According to r2SCAN with HSE06 band edges, a Co interstitial defect (Co_{i}) in ceria (cerium(IV) oxide) (remark: a lower state may be missing; a charge may not be stable; a further charge may be stable) has a highest stable defect charge state of 5 e.
According to rev-vdW-DF2, NiCl2 on the CH3-modified NiSi2(111) slab (silicon termination, initial CH3 surface density 5.2 per nm²) (1.15 nm² cell) (remark: an adsorbed state may be short-lived; it may split as it lands) has a net charge of the adsorbed species by Bader analysis of -1.11 e, a work-function difference between the surface with and without the adsorbate of 0.55 eV and a maximum harmonic vibrational wavenumber of the adsorbate of 287 cm^-1.
At the r2SCAN level, an O atom (bonded to 2 Hf at 2.10 to 2.29 Å and 3 Ti at 2.14 to 2.40 Å; 3.3 Å from the defect's centre; 1.5 Å outside the electrode's outer plane that the polarization points towards) at F on O's site (3.8 Å into the orthorhombic Hf0.5Zr0.5O2 from the electrode's outer plane that the polarization points towards) in a stack of orthorhombic Hf0.5Zr0.5O2 between TiN(111) electrodes with 5.6 more O per nm² (remark: one small model of the interface; the oxide has a head-to-head domain wall) shows a ground-state QTAIM charge of O of -1.45 e.
At the HSE06 level, an interstitial H atom near the interface of a SiO2 layer on Si(111) (0.1 Å into the amorphous SiO2 from interface 1, bonded to 2 Si at charge +1, bonded to 1 Si at charge -1) (remark: one site in one model; its rebonding leaves an atom further out short of a bond; this method missed its lab check; includes rebonding) shows a configuration coordinate displacement ΔQ for the +1/-1 transition of 10.4 amu^½ Å.
According to r2SCAN, an O atom (bonded to 3 Ga; 2.22 Å from the defect) at an O vacancy with one H 2.6 Å away (charge -1; as H on metal; the missing O was bonded to 3 Ga; the metals nearest to the vacant site are Ga at 1.4 Å, Ga at 1.6 Å, Ga at 2.2 Å, Ga at 3.4 Å and Zn at 3.4 Å) in a-GaZnO (Ga:Zn = 2:1) (remark: not checked against measurements; a learned potential made the glass; metals trap two of the electrons; without the cell's charged background, about 0.2 eV higher per unit of positive charge; with the core hole its sign may differ) has an initial-state O 1s core-level binding energy shift relative to the O average in the defect-free film of 0.30 eV and an initial-state chemical shift of the O 1s XPS binding energy from the same atom's defect-free value of -0.34 eV.
At the r2SCAN with HSE06 band edges level, a substitutional Re impurity at the Hf site (Re_{Hf}) in HZO (P21, monoclinic) (an ordered alloy) (remark: such peaks were too low in GaN) shows a vertical emission energy for radiative hole capture by the 0 state of 1.81 eV.
At the HSE06+D3(BJ) level, the oxygen vacancy near the interface between amorphous Al2O3 and SnO(001) (3.8 Å into the amorphous Al2O3 from interface 2, at a site bonded to 3 Al) (remark: one site in one model; one charge is only metastable; this method missed its lab check; includes rebonding) shows a configuration coordinate displacement ΔQ for the +1/0 transition of 8.2 amu^½ Å.
According to transition-state theory on r2SCAN+rVV10 with PBEsol's prefactor, a single Sn atom adsorbed at an A-type, square-microfaceted step of Pd(111) (remark: this method missed its lab check on barriers; the slab's magnetism may be an artefact) has a hopping rate per path for step descent at 25 °C of 23 s⁻¹, a hopping rate per path for step descent at 100 °C of 3500 s⁻¹, a hopping rate per path for step descent at 250 °C of 1.1e+06 s⁻¹ and a hopping rate per path for step descent at 400 °C of 2.5e+07 s⁻¹.
According to rev-vdW-DF2, SiH3Cl on the Co/Si-terminated (100) surface of CoSi at an initial CH2CHCH2 coverage of 3.4 nm⁻² (1.17 nm² cell) (remark: the layer rearranges into a higher form than its reference, and a lower one may exist; it may split as it lands) has a shortest Si–Co bond length between adsorbate and surface of 2.24 Å, a shortest adsorbate-surface Si-Si bond length of 2.73 Å, a shortest H–Co bond length between adsorbate and surface of 1.53 Å, a shortest Cl–Co bond length between adsorbate and surface of 2.38 Å, a length of the longest Si-H bond within the adsorbed species of 1.79 Å and a d(Si–Cl) in the adsorbate of 2.35 Å.
According to r2SCAN+rVV10//rev-vdW-DF2, the reaction Ru(tmm)(CO)3* → Ru(tmm)(CO)2* + CO* on Ru(10-15) precovered with 11.8 H per nm² (1.69 nm² cell, tmm: trimethylenemethane) (remark: the same calculation in rev-vdW-DF2 missed its lab check on clean surfaces' barriers; a ligand is bound by another atom than usual) has an activation barrier relative to the adsorbed reactant of 0.02 eV.
According to RPBE//r2SCAN+rVV10, the reaction BCl3(g) → BCl2* + Cl* (dissociative adsorption; BCl2 goes to the Ge atom and Cl to the Sn atom) at neighbouring atoms of two dimers in one row (bare Ge and bare Sn) on otherwise hydrogen-terminated Ge(001) 2x1 surface (2.56 nm² cell) (remark: not checked against measurements) has a reaction energy ΔE, separated reactants → product of -0.65 eV.
At the r2SCAN-D4//ωB97X-D3(BJ) level, the exchange reaction MoOCl4(g) + Ga(CH3)3(g) → MoO(CH3)Cl3(g) + Ga(CH3)2Cl(g) (remark: not checked against measurements) shows a Δ‡H at 298 K (singlet PES, referenced to separated reactants) of -4.5 kJ mol⁻¹.
According to PBE0-D3(BJ)/SMD//B3LYP-D4, the Si-Br cleavage reaction between the OH⁻ anion and halogen-etched silicon in aqueous media (cluster model: Si(SiH3)3-Br) (2 further explicit waters, etchant at 1 mol/L, direct path with no adduct) (remark: this method missed its lab check) has a Gibbs free energy of association of the separated reactants into the reactant complex at 25 °C of 34.8 kJ mol⁻¹ and a ΔG_PC relative to isolated reactants (T = 25 °C) of -89.3 kJ mol⁻¹.
According to LAK ΔSCF on r2SCAN geometries, a hydroxyl's O at interstitial H (charge +1) in amorphous indium gallium zinc oxide with an atomic ratio of In:Ga:Zn = 2:1:1 (remark: a learned potential made the glass; without the cell's charged background, about 0.2 eV higher per unit of positive charge; some sites aren't minima in HSE06; some sites include a lasting rearrangement of the glass) has an average O 1s BE shift for the 3 sites with 1 In and 2 Zn nearest neighbors (vs. the O mean in the defect-free film) of 1.61 eV.
At the RPBE on rescaled rev-vdW-DF2 geometries level, the B adatom on the mixed Al/Ru-terminated RuAl(110) surface (1.3 B atoms/nm², most stable site) (remark: the same calculation in rev-vdW-DF2 missed its lab check on pure metals) shows a B adsorbate formation energy relative to BH3(g) less 3/2 H2(g) (negative means exothermic) of -1.06 eV.
According to r2SCAN-D4//rev-vdW-DF2, solid Fe(C8H7F3NOS)2(OtBu) (C8H7F3NOS has SMILES Cc1nc(C=C([O-])C(F)(F)F)sc1C) (molecular crystal, space group P-1, 2 formula units per primitive cell) (remark: the same calculation in rev-vdW-DF2 missed its lab check on differences between like compounds) has a latent heat of sublimation at 298 K of 162.7 kJ mol⁻¹.
According to r2SCAN, an O atom (bonded to 2 In and 2 Zn; 3.59 Å from the defect) at an O vacancy (charge +2; the missing O was bonded to 3 Zn; nearest metals Zn at 2.1 Å, Zn at 2.2 Å, Zn at 2.8 Å, Zn at 2.8 Å and Zn at 3.2 Å) in amorphous In-Zn oxide (In:Zn = 1:2) (remark: such values missed their lab check; a learned potential made the glass) has a ¹⁷O quadrupolar coupling constant C_Q of -2.49 MHz and an asymmetry parameter η of the electric field gradient tensor of 0.84.
According to r2SCAN, an O atom (neighbours Ga at 1.83 Å (which has 3 O), Ga at 1.85 Å (5 O), Ga at 1.89 Å (5 O); 2.56 Å from the defect) at an O vacancy holding two H (charge 0; as two H on metals; the missing O was bonded to 2 Ga and 1 Zn; nearest metals Zn at 1.7 Å, Ga at 1.9 Å, Ga at 2.1 Å, Ga at 3.1 Å and Zn at 3.3 Å) in amorphous indium gallium zinc oxide with an atomic ratio of In:Ga:Zn = 1:2:1 (remark: not checked against measurements; a learned potential made the glass; with the core hole its sign may differ) has an initial-state O 1s core-level binding energy shift relative to the O average in the defect-free film of -0.04 eV and an initial-state chemical shift of the O 1s XPS binding energy from the same atom's defect-free value of -0.28 eV.
According to LAK with a full core hole on r2SCAN geometries, an O atom (neighbours In at 2.04 Å (which has 5 O), In at 2.09 Å (6 O), In at 2.12 Å (5 O)) in amorphous In-Zn oxide (In:Zn = 2:1) (defect-free, quenched sample 3, rearranged to a lower form, 1 eV broadening, energy scale calibrated to ZnO's measured peak) (remark: such values missed their lab check; a learned potential made the glass) has a X-ray absorption onset E_onset at the O K edge (0.25 Mb criterion) of 531.22 eV, a centre of gravity of the oxygen K-edge X-ray absorption spectrum over 528–548 eV of 538.37 eV, a location of the 1st of 3 maxima in the O K-edge absorption cross-section of 533.8 eV, a hν at the 2nd of 3 O K-edge absorption maxima of 539.2 eV and an O K-edge XAS peak energy E_peak (3rd of 3) of 541.7 eV.
At the rev-vdW-DF2//r2SCAN+rVV10 level, a neutral P atom on N's site in clean InN(0001)-2×2 with In adatoms (1.30 nm² cell) (remark: r2SCAN+rVV10 missed its lab check; its electronic state is in doubt) shows a ΔE_seg from layer 6 to layer 2, negative when the atom prefers layer 2 of -0.66 eV.
According to harmonic transition-state theory on rev-vdW-DF2, the reaction Si2H6* → 2 SiH3* on Si-terminated IrSi(011) (axes b < a < c) precovered with 2.5 CH2CHCH2 per nm² (1.57 nm² cell) (remark: this method missed its lab check on clean surfaces' barriers; the path may rise further; only an estimate, as no saddle converged) has a lg(k_rev/s⁻¹) at 300 °C, site-normalised, unit coverages of -14.5.
At the binary-encounter-Bethe (BEB) theory on G0W0 levels//ωB97X-D3(BJ) level, gaseous SiMe2(iPr) (name: isopropyldimethylsilicon) (remark: not checked against measurements) shows a Maxwellian electron-impact ionization rate coefficient at T_e = 2 eV of 7.4e-16 m³/s, a Maxwellian electron-impact ionization rate coefficient at T_e = 3 eV of 4.9e-15 m³/s, a Maxwellian electron-impact ionization rate coefficient at T_e = 5 eV of 2.9e-14 m³/s and a Maxwellian electron-impact ionization rate coefficient at T_e = 10 eV of 1.4e-13 m³/s.
At the RPBE//r2SCAN+rVV10 level, the reaction SiH4 → SiH3* + H* (dissociative adsorption) on bare α-Al2O3(0001) (1.37 nm² cell) (remark: not checked against measurements; other bonds change too) shows a product energy relative to the isolated reactants of -1.45 eV.
At the CCSD(T)//ωB97X-D3(BJ) level, gaseous TaI5 (name: tantalum pentaiodide) (remark: not checked against measurements; this method's vertical and adiabatic electronic energies are in an impossible order, so at least one is poor) shows an adiabatic electron affinity E_ea of 3.08 eV.
According to r2SCAN+rVV10, SrO-terminated tetragonal SrTiO3(001), initially clean, with 7.4 HF nm⁻² adsorbed (1.21 nm² cell) (remark: a rebuilt layer, which a real surface needn't reach) has a Q_Bader (mean) of added F bound to 2 Sr of -0.84 e and an average F–Sr bond length of added F bonded to 2 Sr of 2.410 Å.
At the transition-state theory on rev-vdW-DF2//r2SCAN+rVV10 level, the reaction O-SnMe3* + NH3 → O-SnMe2(NH2)* + CH4 (co-reactant's ligand exchange; following O-H* + SnMe4 → O-SnMe3* + CH4; the grafted Sn is bonded to one O of the surface) on (101)-oriented alpha-cristobalite SiO2 with a silanol number of 4.9 OH/nm2 (all single silanols) (1.63 nm² cell) (remark: r2SCAN+rVV10 missed its lab check on barriers; a higher saddle may lie on the way) shows a log10 of the barrier-crossing rate in s⁻¹ per vacant site from the gas phase at 100 °C and 1 Torr of -10.6, a log10 of the barrier-crossing rate in s⁻¹ per vacant site from the gas phase at 200 °C and 1 Torr of -8.0, a log10 of the barrier-crossing rate in s⁻¹ per vacant site from the gas phase at 300 °C and 1 Torr of -6.3, a log10 of the barrier-crossing rate in s⁻¹ per vacant site from the gas phase at 400 °C and 1 Torr of -5.1, a log10(k_f/s⁻¹) at 100 °C starting from the adsorbed pre-reaction complex of -8.6 and a log10(k_f/s⁻¹) at 200 °C starting from the adsorbed pre-reaction complex of -4.4.
According to r2SCAN, cubic BN (F-43m) with O on 1.56% of the N sites (1.3×10²¹ cm⁻³) (periodic array of neutral dopants, at the undoped r2SCAN lattice, no spin-orbit coupling) (remark: not checked against measurements) has an impurity potential seen by electrons 0.00 eV from E_C at a crystal momentum transfer of 1.74 Å⁻¹ (rms matrix element × V_cell) of 110 eV Å³.
At the PBE0-D3(BJ)//ωB97X-D3(BJ) level, the gas-phase abstraction Ru(EtCp)(dmpd) + F → Ru(CH3C(CH2)CHC(CH2)CH2)(EtCp) + HF (dmpd: 2,4-dimethylpentadienyl) (remark: the same calculation in ωB97M-V missed its lab check on transition metals' reaction enthalpies) shows a ΔH_rxn at 298 K of -162.1 kJ mol⁻¹.
According to r2SCAN+rVV10 on rescaled r2SCAN geometries, a C interstitial defect (C_{i}) in hexagonal tantalum mononitride (P-62m, hexagonal) (most stable site, C taken from diamond) (remark: not checked against measurements; the lowest interstitial has a host atom off its site, which may take a high barrier to reach; in the undisturbed crystal it would dissolve less, bind to vacancies much more strongly and perhaps move faster) has a solution energy without ZPE correction of 1.99 eV.
According to RPBE//rev-vdW-DF2, Rh(EtCp)(CO)2 adsorbed on Rh(111) precovered with 10.2 O per nm² (1.57 nm² cell) (remark: the same calculation in rev-vdW-DF2 missed its lab check on clean surfaces) has an adsorption energy E_ads (negative = bound) of 0.15 eV.
According to LAK on r2SCAN geometries, an O atom (bonded to 2 Ga and 1 Zn at 1.83 to 1.99 Å) in amorphous indium gallium zinc oxide with an atomic ratio of In:Ga:Zn = 1:4:1 (defect-free, quenched sample 8) (remark: such values missed their lab check; a learned potential made the glass) has a ¹⁷O quadrupolar coupling constant C_Q of 4.45 MHz.
According to optB88-vdW on rev-vdW-DF2 geometries, an ordered monolayer of the amine C4H11N (R-NH2 → RNH2*, R = butyl) on bare Pt(111) (4.28 molecules per nm², 2 per cell) (remark: this kind of calculation missed its lab check; such changes were mostly too negative; noisy by about 0.05 eV) has a coating-induced work function change of -3.41 eV.